First-principles data

We ran transition-state theory on optB88-vdW//r²SCAN+rVV10 (no better than guessing on published processes) on the initial uptake of Mo(C6H6)2 after the inhibitor (dimethylamino)trimethylsilane (100 Pa; a full layer wherever it stays) on bare Mo(110) as against amorphous SiO2 with 4.1 × 10¹⁴ OH/cm² (precursor gas at 10 Pa) (remark: r2SCAN+rVV10 missed its lab check on sticking probabilities; first steps on ideal surfaces, not a film's selectivity; one patch of a glass that a learned potential made; the slab has a lower form; this approach missed its lab check on selectivity; uptake on Mo(110) is rough; uptake on SiO2 is rough) and found that its log10[uptake rate on Mo(110) / uptake rate on SiO2] at 150 °C is 26.5.